Computed values

## Co (Fm-3m), interstitial N, ferromagnetic, most stable site, N next to 6 Co
RPBE results
N LVM energy (lowest of 3 modes, fixed host): 64 meV
N vibrational energy ħω (middle of three modes, frozen host lattice): 64 meV
vibrational quantum hν of N in a rigid host (stiffest of three modes): 64 meV

## cubic scandium trialuminide (Al3Sc) (Pm-3m, No. 221), N at a vacancy trap on the Sc sublattice, N next to 4 Al and 1 Sc
DFT-r2SCAN results
N LVM energy (lowest of 3 modes, fixed host): 46 meV
N vibrational energy ħω (middle of three modes, frozen host lattice): 66 meV
vibrational quantum hν of N in a rigid host (stiffest of three modes): 66 meV

## cubic ruthenium aluminide (RuAl) (Pm-3m, No. 221), interstitial N atom (N_i), most stable site, N next to 2 Al and 4 Ru
DFT-r2SCAN results
N LVM energy (lowest of 3 modes, fixed host): 62 meV
N vibrational energy ħω (middle of three modes, frozen host lattice): 62 meV
vibrational quantum hν of N in a rigid host (stiffest of three modes): 94 meV

## cubic tantalum carbide (TaC) (Fm-3m, No. 225), interstitial N (N_i) diffusion, at the highest saddle for diffusion in three dimensions, N next to 4 C and 4 Ta
DFT-r2SCAN results
lower N vibrational frequency ħω normal to the jump path in a rigid host lattice: 89 meV
higher vibrational energy ħω of N perpendicular to the migration path (host atoms fixed): 89 meV

## TiSi (Pnma), interstitial N, most stable site, N next to 4 Ti and 2 Si
DFT-r2SCAN results
N LVM energy (lowest of 3 modes, fixed host): 23 meV
N vibrational energy ħω (middle of three modes, frozen host lattice): 47 meV
vibrational quantum hν of N in a rigid host (stiffest of three modes): 85 meV

## tetragonal Ru2Al3 (I4/mmm, No. 139), interstitial N atom (N_i), most stable site, N next to 2 Al and 4 Ru
DFT-r2SCAN results
N LVM energy (lowest of 3 modes, fixed host): 64 meV
N vibrational energy ħω (middle of three modes, frozen host lattice): 65 meV
vibrational quantum hν of N in a rigid host (stiffest of three modes): 88 meV

## PtAl2 (Fm-3m), N migration by the interstitial mechanism, at the highest saddle for diffusion in three dimensions, N next to 2 Al and 1 Pt
DFT-r2SCAN results
lower N vibrational frequency ħω normal to the jump path in a rigid host lattice: 37 meV
higher vibrational energy ħω of N perpendicular to the migration path (host atoms fixed): 92 meV